hydrogen on an interstitial interface site of a Sc3Si5(11-20) film on Si(001), areal density 1.12 × 10¹⁴ cm⁻² by HSE06 (remark: an idealized interface; the same calculation in r2SCAN failed its lab check) → ΔE (main interface site → interstitial site in Si interior) 1.85 eV, energy of the interstitial configuration at the interface, measured from the primary interface site 0.00 eV, ΔE (interstitial in Sc3Si5 interior minus main interface site) 0.16 eV
Na as an interstitial at the interface of SiO2 on Si(110), graded model, 1.59×10¹⁴ per cm² by r²SCAN (remark: energies inside the insulator are largely the cost of charging the slab; an idealized interface; this method failed its lab check) → ΔE (main interface site → interstitial site in Si interior) 2.37 eV, energy of the interstitial configuration at the interface, measured from the primary interface site 0.00 eV, ΔE (interstitial in SiO2 interior minus main interface site) 1.17 eV
In substituting for Ge or Si at the Si/Si0.75Ge0.25(001) interface, areal density 1.66 × 10¹⁴ cm⁻² by r²SCAN (remark: the alloy is an ordered stand-in) → impurity energy on the Si sublattice in the first atomic plane of Si0.75Ge0.25, referenced to the principal interfacial site 0.05 eV, energy on the substitutional site in the interior of Si relative to the main interface site 0.16 eV
CoSi2/Si(001) contact with the sevenfold interface structure and Al dopant atoms on interfacial Si sites, areal density 1.69 × 10¹⁴ cm⁻² by r²SCAN (remark: another sort of site lies lower; the contact is strongly strained; an idealized interface; this method failed its lab check) → relative energy (Si site in bulk-like CoSi2 vs. main interface site) 0.18 eV
magnesium substituted for gallium or indium at the interface between In0.5Ga0.5As and the InP(001) substrate, areal density 1.43 × 10¹⁴ cm⁻² by r²SCAN → relative energy (Ga site in bulk-like In0.5Ga0.5As vs. main interface site) -0.07 eV
interfacial phosphorus impurity on silicon lattice sites, ScSi(010) on Si(001), areal density 1.69 × 10¹⁴ cm⁻² by HSE06 (remark: a lone dopant may differ; an idealized interface; the same calculation in r2SCAN failed its lab check) → energy on the substitutional site in the interior of Si relative to the main interface site 1.69 eV, relative energy (Si site in the 3rd Si atomic layer vs. main interface site) 1.66 eV, total energy with the impurity replacing Si in the first atomic layer of Si minus that with it at the main interface site 0.00 eV, relative energy (Si site in bulk-like ScSi vs. main interface site) 0.44 eV
interfacial antimony impurity on silicon lattice sites, IrSi(001) on Si(111), areal density 1.3 × 10¹⁴ cm⁻² by r²SCAN (remark: the contact is strongly strained; an idealized interface; this method failed its lab check) → energy on the substitutional site in the interior of Si relative to the main interface site 0.80 eV, relative energy ΔE (Si site, Si atomic layer 6, main interface site = 0) 0.67 eV, relative energy (Si site in the 3rd Si atomic layer vs. main interface site) 0.42 eV, site energy when replacing a host atom in the second silicon atomic layer, with the main interface site taken as zero 0.23 eV, total energy with the impurity replacing Si in the first atomic layer of Si minus that with it at the main interface site 0.00 eV, relative energy (Si site in bulk-like IrSi vs. main interface site) 0.55 eV
GeO2/Ge(001) heterojunction with Al replacing an interfacial Ge atom, areal density 1.55 × 10¹⁴ cm⁻² by r²SCAN (remark: a nearly equal site gives another shift; energies inside the insulator are largely the cost of charging the slab; a lone dopant may differ; an idealized interface; this method failed its lab check) → energy on the substitutional site in the interior of Ge relative to the main interface site 2.78 eV, relative energy ΔE (Ge site, Ge atomic layer 6, main interface site = 0) 2.73 eV, relative energy (Ge site in the 3rd Ge atomic layer vs. main interface site) 2.74 eV, total energy with the impurity replacing Ge in the first atomic layer of Ge minus that with it at the main interface site 0.53 eV, site preference energy for Ge substitution in the interface, measured from the main interface site 0.00 eV, relative energy (Ge site in bulk-like GeO2 vs. main interface site) 0.76 eV
GaAs/Ge(001) interface containing Na interstitials, areal density 1.55 × 10¹⁴ cm⁻² by r²SCAN → ΔE (main interface site → interstitial site in Ge interior) 0.09 eV, energy of the interstitial configuration at the interface, measured from the primary interface site 0.00 eV, ΔE (interstitial in GaAs interior minus main interface site) 0.19 eV
P in place of Si at the interface of SiO2 on Si(001), graded model, 1.69×10¹⁴ per cm² by HSE06 (remark: energies inside the oxide are probably several eV too high; an idealized interface; this method failed its lab check) → energy on the substitutional site in the interior of Si relative to the main interface site 0.16 eV, site energy when replacing a host atom in the second silicon atomic layer, with the main interface site taken as zero 0.00 eV, relative energy (Si site in bulk-like SiO2 vs. main interface site) 4.64 eV
NiSi2(001) film on Si(001) substrate, Co on the Ni site at the interface, areal density 1.69 × 10¹⁴ cm⁻² by HSE06 (remark: an idealized interface; the same calculation in r2SCAN failed its lab check) → solute energy measured from the principal interface site (substitutional for Ni, third NiSi2 atomic plane) 0.00 eV, relative energy (Ni site in bulk-like NiSi2 vs. main interface site) -0.17 eV
Se_Ge substitutional impurity at the NiGe(001)∥Ge(001) interface, areal density 1.03 × 10¹⁴ cm⁻² by r²SCAN (remark: a nearly equal site gives another shift; the contact is strongly strained; an idealized interface; this method failed its lab check) → energy on the substitutional site in the interior of Ge relative to the main interface site 2.00 eV, energy at the substitutional site in the seventh Ge atomic layer relative to the main interface site 1.74 eV, relative energy (Ge site in the 3rd Ge atomic layer vs. main interface site) 0.58 eV, total energy with the impurity replacing Ge in the first atomic layer of Ge minus that with it at the main interface site 0.00 eV, dopant energy on the Ge lattice site in the second NiGe atomic layer from the interface, relative to the primary interface site 0.20 eV, solute energy measured from the principal interface site (substitutional for Ge, third NiGe atomic plane) 0.09 eV
Ga incorporated on Ge or Si sites at the boundary between the Ge layer and the underlying Si(111), areal density 1.95 × 10¹⁴ cm⁻² by r²SCAN → site energy when replacing a host atom in the second germanium atomic layer, with the main interface site taken as zero 0.00 eV, energy on the substitutional site in the interior of Ge relative to the main interface site -0.08 eV
aluminum substituted for gallium or indium at the interface between In0.25Ga0.75As and the GaAs(001) substrate, areal density 1.56 × 10¹⁴ cm⁻² by r²SCAN → relative energy (Ga site in bulk-like GaAs vs. main interface site) 0.03 eV, energy at the Ga site in the seventh atomic layer of GaAs relative to the main interface site 0.03 eV, solute energy measured from the principal interface site (substitutional for Ga, third GaAs atomic plane) 0.03 eV, impurity energy on the Ga sublattice in the first atomic plane of GaAs, referenced to the principal interfacial site 0.02 eV, dopant energy on the In lattice site in the second In0.25Ga0.75As atomic layer from the interface, relative to the primary interface site 0.06 eV, dopant energy on the Ga lattice site in the second In0.25Ga0.75As atomic layer from the interface, relative to the primary interface site 0.00 eV
Al_Si substitutional impurity at the NiSi2(001)∥Si(001) interface, areal density 1.69 × 10¹⁴ cm⁻² by r²SCAN (remark: an idealized interface; this method failed its lab check) → energy on the substitutional site in the interior of Si relative to the main interface site 1.68 eV, energy at the substitutional site in the seventh Si atomic layer relative to the main interface site 1.56 eV, relative energy (Si site in the 3rd Si atomic layer vs. main interface site) 1.13 eV, total energy with the impurity replacing Si in the first atomic layer of Si minus that with it at the main interface site 0.73 eV, dopant energy on the Si lattice site in the second NiSi2 atomic layer from the interface, relative to the primary interface site 0.00 eV, relative energy (Si site in bulk-like NiSi2 vs. main interface site) -0.21 eV
magnesium substituted for aluminum or gallium at the interface between Al0.25Ga0.75N and the GaN(0001) substrate, areal density 2.85 × 10¹⁴ cm⁻² by r²SCAN → relative energy (Ga site in bulk-like Al0.25Ga0.75N vs. main interface site) 0.07 eV
Ge/Si0.25Ge0.75(001) heterojunction with an interfacial Ge or Si atom replaced by N, areal density 1.59 × 10¹⁴ cm⁻² by r²SCAN (remark: another sort of site lies lower; the alloy is an ordered stand-in) → dopant energy on the Ge lattice site in the second Si0.25Ge0.75 atomic layer from the interface, relative to the primary interface site 0.02 eV, dopant energy on the Si lattice site in the second Si0.25Ge0.75 atomic layer from the interface, relative to the primary interface site 0.02 eV, impurity energy on the Ge sublattice in the first atomic plane of Si0.25Ge0.75, referenced to the principal interfacial site 0.00 eV, energy on the substitutional site in the interior of Ge relative to the main interface site 0.17 eV
Bi incorporated on Ge or Si sites at the boundary between the Ge layer and the underlying Si(001), areal density 1.69 × 10¹⁴ cm⁻² by r²SCAN → energy on the substitutional site in the interior of Si relative to the main interface site -0.02 eV, relative energy ΔE (Si site, Si atomic layer 6, main interface site = 0) -0.01 eV, relative energy (Si site in the 3rd Si atomic layer vs. main interface site) 0.00 eV, total energy with the impurity replacing Si in the first atomic layer of Si minus that with it at the main interface site 0.01 eV, total energy with the impurity replacing Ge in the first atomic layer of Ge minus that with it at the main interface site 0.07 eV, site energy when replacing a host atom in the second germanium atomic layer, with the main interface site taken as zero 0.02 eV
N_Si substitutional impurity at the NiSi2(111)∥Si(111) interface, type-B orientation, areal density 1.95 × 10¹⁴ cm⁻² by r²SCAN (remark: another sort of site lies lower; an idealized interface; this method failed its lab check) → total energy with the impurity replacing Si in the first atomic layer of Si minus that with it at the main interface site 0.19 eV, ΔE (interstitial in NiSi2 interior minus main interface site) 0.04 eV, relative energy (Si site in bulk-like NiSi2 vs. main interface site) 0.83 eV
CoSi2/Si(001) contact with the sevenfold interface structure and Sb dopant atoms on interfacial Si sites, areal density 1.69 × 10¹⁴ cm⁻² by r²SCAN (remark: a nearly equal site gives another shift; the contact is strongly strained; an idealized interface; this method failed its lab check) → relative energy (Si site in bulk-like CoSi2 vs. main interface site) 1.03 eV
interfacial phosphorus impurity on silicon lattice sites, Er3Si5(11-21) on Si(001), areal density 1.69 × 10¹⁴ cm⁻² by r²SCAN (remark: a lone dopant may differ; an idealized interface; this method failed its lab check) → energy on the substitutional site in the interior of Si relative to the main interface site 1.34 eV, energy at the substitutional site in the seventh Si atomic layer relative to the main interface site 1.23 eV, relative energy (Si site in the 3rd Si atomic layer vs. main interface site) 0.85 eV, total energy with the impurity replacing Si in the first atomic layer of Si minus that with it at the main interface site 0.49 eV, energy of the interstitial configuration at the interface, measured from the primary interface site 0.09 eV, impurity energy on the Si sublattice in the first atomic plane of Er3Si5, referenced to the principal interfacial site 0.00 eV
C_As at the Al0.5Ga0.5As/GaAs(001) interface, areal density 1.56 × 10¹⁴ cm⁻² by r²SCAN → relative energy (As site in bulk-like GaAs vs. main interface site) 0.22 eV, energy at the As site in the seventh atomic layer of GaAs relative to the main interface site 0.23 eV, solute energy measured from the principal interface site (substitutional for As, third GaAs atomic plane) 0.27 eV, impurity energy on the As sublattice in the first atomic plane of GaAs, referenced to the principal interfacial site 0.13 eV, dopant energy on the As lattice site in the second Al0.5Ga0.5As atomic layer from the interface, relative to the primary interface site 0.00 eV, relative energy (As site in bulk-like Al0.5Ga0.5As vs. main interface site) 0.07 eV
Pb in place of Ge or Si at the interface of Si0.5Ge0.5 on Si(001), 1.69×10¹⁴ per cm² by r²SCAN (remark: the alloy is an ordered stand-in) → energy on the substitutional site in the interior of Si relative to the main interface site 0.05 eV, relative energy ΔE (Si site, Si atomic layer 6, main interface site = 0) 0.05 eV, relative energy (Si site in the 3rd Si atomic layer vs. main interface site) 0.02 eV, total energy with the impurity replacing Si in the first atomic layer of Si minus that with it at the main interface site 0.00 eV, dopant energy on the Si lattice site in the second Si0.5Ge0.5 atomic layer from the interface, relative to the primary interface site 0.03 eV, dopant energy on the Ge lattice site in the second Si0.5Ge0.5 atomic layer from the interface, relative to the primary interface site 0.01 eV
Cu as an interstitial at the interface of NiSi(101) on Si(111), 1.95×10¹⁴ per cm² by HSE06 (remark: another sort of site lies lower; a lone dopant may differ; an idealized interface; the same calculation in r2SCAN failed its lab check) → ΔE (main interface site → interstitial site in Si interior) 1.83 eV, energy of the interstitial configuration at the interface, measured from the primary interface site 0.00 eV, ΔE (interstitial in NiSi interior minus main interface site) 1.90 eV